Calculated properties

* freestanding ZrO2 membrane with (112) faces and 8 cation layers, derived from the tetragonal P42/nmc polymorph, indexing cell 3.6 Å × 3.6 Å × 5.2 Å, HF uptake of 1 per 37 Å² per side: r²SCAN+rVV10 (remark: not checked against measurements; it may have no barrier to the lower form; only metastable) mean bond length in cation plane 1 from each surface, averaged over both sides 2.079 Å, mean bond length in cation plane 2 from each surface, averaged over both sides 2.118 Å, mean bond length in cation plane 3 from each surface, averaged over both sides 2.181 Å, mean bond length in cation plane 4 from each surface, averaged over both sides 2.150 Å
* freestanding HfO2 membrane with (101) faces and 3 cation layers, derived from the tetragonal P42/nmc polymorph, lattice allowed to relax in the film plane, areas evaluated as cut, nothing adsorbed, axes of the 3.6 × 3.6 × 5.2 Å cell: r²SCAN+rVV10 (remark: not checked against measurements; the film left that phase as it relaxed, and what it became depends on the search) mean bond length in cation plane 1 from each surface, averaged over both sides 2.155 Å, mean bond length in cation plane 2 from each surface, averaged over both sides 2.154 Å